* Ta2NiPd6 [Fmmm, no. 69]: DFT-r2SCAN ρλ figure of merit along the worst transport axis 21.9 ×10⁻¹⁶ Ω m²
* ScV6Sn6 [P6/mmm, no. 191]: DFT-r2SCAN Fermi-level DOS projected onto Sc 3d orbitals (per eV per Sc atom) 0.25, Fermi-level DOS projected onto V 3d orbitals (per eV per V atom) 0.48, Fermi-level DOS projected onto Sn 5s orbitals (per eV per Sn atom) 0.011, Fermi-level DOS projected onto Sn 5p orbitals (per eV per Sn atom) 0.098
* KNaReH9 [Pnma, no. 62]: DFT-r2SCAN NN Re–H separation 1.66 angstrom, NN Na–H separation 2.39 angstrom, NN K–H separation 2.75 angstrom
* MgGaBO4 [Cmcm, no. 63]: DFT-r2SCAN formation energy relative to the convex hull 98 meV per atom, energy of cohesion 5.64 eV atom⁻¹, crystallographic density D_x 4.47 g cm⁻³
* Si2C2H3Cl5 [P-1]: r2SCAN+rVV10 avg. Bader charge (Si) 2.95 e, avg. Bader charge (C) -1.12 e, avg. Bader charge (H) 0.06 e, avg. Bader charge (Cl) -0.77 e
* Li2YAsO [P4/mmm, no. 123]: r2SCAN shifted to the HSE06 gap refractive index extrapolated to infinite wavelength 3.72, ε_∞ 13.9, refractive index at 589 nm 2.69, birefringence in the long-wavelength limit 1.740, birefringence (λ = 589 nm) 0.059, direct absorption onset at α = 1 μm⁻¹ 0.47 eV
* Ca2Cd3O5 [C2/m]: DFT-r2SCAN NN Cd–O separation 2.34 angstrom, NN Ca–O separation 2.35 angstrom
* Sc2ZrIr [Pnma, no. 62]: DFT-r2SCAN plasma frequency ω_p 2.16 eV, root-mean-square Fermi velocity 1.92 ×10⁵ m/s, figure of merit ρ_0λ 21.9 ×10⁻¹⁶ Ω m², minimum plasma frequency 1.76 eV, largest intraband plasma frequency 2.78 eV, product of resistivity and electron mean free path along the most favourable axis 14.3 ×10⁻¹⁶ Ω m²
* Rb4CePm3S8 [R-3m]: r2SCAN+rVV10 local magnetic moment on Ce excluding the Pm 4f moments 0.99 μ_B
* Ca3Ag3SiP2 [P-62m, no. 189]: DFT-r2SCAN bulk modulus K 72 GPa
* NdPdAs [P63/mmc]: DFT-r2SCAN V/N 21.5 Å³/atom
* YScNi2Al [Imm2]: DFT-r2SCAN D(E_F) 0.59 per eV per atom